Calculated properties

TaNbMo2 in Cmm2 | revPBE | density of electronic states g(E) within roughly 0.2 eV on either side of the Fermi level 0.658 states/eV per atom | average Fermi velocity 6.112 10⁵ m/s